With PET-MAD-S 1.6 (machine-learned potential), we obtain for Ba2PtCuBiSb in P-6m2 (1 + 1 superlattice) a cell volume per atom of 30 Å3/atom.
Calculations on Ti3InN in Pm-3m with GGA-PBEsol yield a cell volume per atom of 14 Å3/atom.
Calculations on ordered Pt2AgIn0.5Ga0.5 in P4/mmm (1 + 1 superlattice) with r²SCAN yield a cell volume per atom of 16 Å3/atom.
With PET-OMat-S (machine-learned potential), we obtain for Hf2V2FeRuNi2 in Pmm2 (1 + 1 superlattice) a cell volume per atom of 14 Å3/atom.